F4 Nb1 S2 Ta1 (space group P4/mmm, No. 123), neutral Ta self-interstitial, 32-atom cell, from the pure elements by GGA-PBEsol → formation energy 1.56 eV
RuAl (space group P213) by optB88-vdW → density of states within about 0.2 eV of the Fermi level 0.735 states/eV per atom
SrMg2Sb2 (space group P-3m1), Cd substituting for Mg, 1 in 12 by PBE+D3(BJ) (remark: doubtful: it includes the strain energy of another functional's geometry) → substitution energy 0.57 eV
rock-salt ZrN (space group Fm-3m), neutral N interstitial, 32-atom cell, Zr-rich by PET-MAD-S 1.6 (machine-learned potential) → formation energy 6.95 eV
Al3 As5 Ga1 In1 (space group Pm, No. 6) by r²SCAN → hole mass (harmonic mean over directions) 0.224 m_e, energy of mixing from In4GaAs5 and Al4GaAs5 in the Cm structure 6.495 meV/atom
Pt4 S7 Se1 (space group P3m1, No. 156), atomically thin sheet, 1 layer by HSE → calculated smallest direct gap 2.754 eV
alpha-Ga2O3 (space group R-3c) by PBEsol+D3 (remark: doubtful: it includes the strain energy of another functional's geometry) → formation energy -1.99 eV per atom [measured: Ga2O3 (monoclinic, C2/m): formation enthalpy = -1089.1 kJ/mol (298 K)]
Heusler VMn2Al(1 1 0) surface, 8.1 Å film by GGA-PBE (remark: doubtful) → calculated band gap 0.00 eV